First-principles data

When SrAgAuSiTe3Se in P1, triclinic is calculated with HSE06, the cell length a is 6.696 Å, the unit-cell edge length b is 7.023 Å, the lattice constant c is 6.894 Å, the D_calc is 5.888 g/cm3 and the mean nearest-neighbour distance is 2.552 Å.